Calculated properties

Crystal & System & Method & Remark & Bader charge of the reacting O atom at the transition state [e] & Bader charge of the reacting Mo atom at the transition state [e] & Bader charge of the reacting C atom at the transition state [e] \\
\hline
amorphous SiO$_2$ with 4.1 OH/nm² & reaction Mo(CO)6 → Mo(CO)5* + CO at a full inhibitor layer of 2,2,6,6-tetramethyl-3,5-heptanedione (enol) (bound by Hthd + OH* → C11H19O2* + H2O; 1.4 per nm²), 1.45 nm² supercell & r2SCAN+rVV10 & an unconfirmed saddle; one patch of a glass that a learned potential made; the reference layer relaxed to a lower form; the slab has a lower form & -1.47 & 1.43 & 1.19 \\